When a defect pair of a zinc-for-aluminum substitution and the aluminum vacancy in wurtzite AlN (charge -1, spin 3/2, about Cs symmetry, nucleus: Al with 4 N at 1.86 to 1.89 Å, 5.02 Å from the atom with the most spin, mean of 2 alike) is calculated with PBEsol on HSE06 geometries (remark: the isotropic part lacks core polarization), the isotropic ²⁷Al hyperfine coupling a is -7.59 MHz and the axial ²⁷Al hyperfine coupling b (A∥ = a + 2b) is 0.32 MHz.

When a defect pair of a carbon-for-oxygen substitution and an yttrium-for-aluminum substitution in corundum (Al2O3) (charge 0, spin 1, about C1 symmetry, nucleus: Al with 5 O at 1.85 to 2.03 Å and 1 C at 1.93 Å, 1.93 Å from the atom with the most spin) is calculated with DD-PBE0 on HSE06 geometries (remark: the isotropic part lacks core polarization), the isotropic ²⁷Al hyperfine coupling a is -26.1 MHz and the axial ²⁷Al hyperfine coupling b (A∥ = a + 2b) is 1.51 MHz.